DFT results

| Crystal | Symmetry | System | Theory | Remark | Result |
|---|---|---|---|---|---|
| LaLuO3 | No. 156 | ε_[11-20] = -1.5%, uniaxial | PBEsol | - | lowest optical-branch frequency at the BZ center (negative for an imaginary mode) 98.23 cm^-1; average high-frequency dielectric constant 4.775; long-wavelength index of refraction (isotropic average) 2.185 |
| Ni9ZnSb2 | No. 123 | - | SevenNet-0 (machine-learned potential) | - | lowest optical-branch frequency at the BZ center (negative for an imaginary mode) 68.90 cm^-1 |
| Na3PuO4 | No. 69 | - | PBEsol | - | lowest optical-branch frequency at the BZ center (negative for an imaginary mode) 34.88 cm^-1 |
| CdWN2 | No. 194 | - | MACE-MPA-0 (machine-learned potential) | doubtful: it relaxed to a cell whose proportions differ from the given one's by over 8% | lowest optical-branch frequency at the BZ center (negative for an imaginary mode) -49.89 cm^-1 |
| VTaCSe2 | P3m1 | - | HSE06+D3(BJ) | - | lowest optical-branch frequency at the BZ center (negative for an imaginary mode) 117.5 cm^-1 |
| Sr2CaPBi | No. 123 | - | PET-OMAD-S (machine-learned potential) | - | lowest optical-branch frequency at the BZ center (negative for an imaginary mode) -35.02 cm^-1 |
| MoPtGe | No. 62 | - | PBEsol | - | lowest optical-branch frequency at the BZ center (negative for an imaginary mode) 72.67 cm^-1 |
| FeNiAu2 | No. 99 | - | PET-OMat-S (machine-learned potential) | - | lowest optical-branch frequency at the BZ center (negative for an imaginary mode) 57.03 cm^-1 |
| Hf3Ti3CoSb2 | P-62m | - | SG4 | - | lowest optical-branch frequency at the BZ center (negative for an imaginary mode) 90.35 cm^-1 |
| BaSrZn2Sn2 | No. 164 | - | MACE-MPA-0 (machine-learned potential) | - | lowest optical-branch frequency at the BZ center (negative for an imaginary mode) 49.60 cm^-1 |
| PtPdAgGa | P4mm | - | PET-OMAD-S (machine-learned potential) | - | lowest optical-branch frequency at the BZ center (negative for an imaginary mode) 84.17 cm^-1 |
| Ru4Co5Ni | No. 187 | - | MACE-MPA-0 (machine-learned potential) | - | lowest optical-branch frequency at the BZ center (negative for an imaginary mode) 41.68 cm^-1 |
| Y5ScFe2O2 | No. 38 | - | MACE-MPA-0 (machine-learned potential) | - | lowest optical-branch frequency at the BZ center (negative for an imaginary mode) 61.02 cm^-1 |
| TaCd12 | No. 204 | - | MACE-MPA-0 (machine-learned potential) | - | lowest optical-branch frequency at the BZ center (negative for an imaginary mode) 31.80 cm^-1 |
| In4AlAs3Sb2 | No. 44 | - | PBEsol | - | lowest optical-branch frequency at the BZ center (negative for an imaginary mode) 32.79 cm^-1 |
| Sc4Pd4Cu4Ga2AlIn | No. 121 | - | PET-OMAD-S (machine-learned potential) | - | lowest optical-branch frequency at the BZ center (negative for an imaginary mode) 63.82 cm^-1 |